Simulation summary

Hf2Zr2PtCu [P4/mmm] was studied in r2SCAN, where its magnetic moment equals 0.0 μB/atom. Within r2SCAN, Dy2O3 [R-3c] (remark: 4f moments left out) is found to have a magnetic moment of 0.0 μB/atom. Pt3Si2 [P21/m] was studied in r2SCAN, where its magnetic moment equals 0.0 μB/atom. NaSrHgBi [P4/nmm] was studied in r2SCAN+rVV10, where its magnetic moment equals 0.0 μB/atom. Within r2SCAN+rVV10, SbTe2 [P21/c] is found to have a magnetic moment of 0.0 μB/atom. Within r2SCAN, Sc3TiN3 [Cm] is found to have a magnetic moment of 0.0 μB/atom. Within optB86b-vdW, Pb3As2 [R-3m] is found to have a magnetic moment of 0.0 μB/atom. Within r2SCAN+U, Ni(BrO3)2 [P21] (remark: the magnetic order is undecided) is found to have a magnetic moment of 0.2 μB/atom. LiBa3Ru2O9 [Cmcm] was studied in r2SCAN (remark: the magnetic order is undecided), where its magnetic moment equals 0.0 μB/atom. Within B3LYP, Pb2HfO4 [Pbam] is found to have a magnetic moment of 0.0 μB/atom. NaCaCu2H6 [P4/mmm] was studied in r2SCAN, where its magnetic moment equals 0.0 μB/atom. Within r2SCAN, LaPtP [P213] is found to have a magnetic moment of 0.0 μB/atom. InGaO2 [R-3m] was studied in r2SCAN, where its magnetic moment equals 0.0 μB/atom. ZrNi2Be3 [P6/mmm] was studied in r2SCAN+rVV10 (remark: the magnetic order is undecided), where its magnetic moment equals 0.1 μB/atom. Within r2SCAN, BaHo2NiO5 [Immm] (remark: 4f moments left out) is found to have a magnetic moment of 0.0 μB/atom. K2PrSbS4 [P21] was studied in r2SCAN+rVV10 (remark: 4f moments left out), where its magnetic moment equals 0.0 μB/atom.